compound	symmetry	method	result
NaAgS	C2/m	r²SCAN	signed distance to the hull of all other phases (positive above) 9 meV/atom
GdGaAl	P-6m2	r²SCAN	signed distance to the hull of all other phases (positive above) 28 meV/atom; D(EF) 0.41 per eV per atom
Li2Mn3Te4	I-42m	r²SCAN+rVV10	signed distance to the hull of all other phases (positive above) 24 meV/atom
Bi2Fe2Mo2O13	P312	r²SCAN	signed distance to the hull of all other phases (positive above) 67 meV/atom
AgIrF6	R-3	r²SCAN+rVV10	signed distance to the hull of all other phases (positive above) -60 meV/atom; D(EF) 0.41 per eV per atom
aluminum tetraoxycarbide	Cmc2_1	r²SCAN	signed distance to the hull of all other phases (positive above) -2 meV/atom; E_coh 6.22 eV/atom
CuNiF5	C2	r²SCAN+U	signed distance to the hull of all other phases (positive above) 37 meV/atom
Al3BC	Pnma	r²SCAN	signed distance to the hull of all other phases (positive above) -76 meV/atom
ZrNbAl	Pnma	r²SCAN	signed distance to the hull of all other phases (positive above) 82 meV/atom
RbAuBr3Cl	Pc	r²SCAN+rVV10	signed distance to the hull of all other phases (positive above) -5 meV/atom
MnVO4	I4_1md	r²SCAN+U	signed distance to the hull of all other phases (positive above) 33 meV/atom
Cu2ThO4	I4_1/a	r²SCAN	signed distance to the hull of all other phases (positive above) 75 meV/atom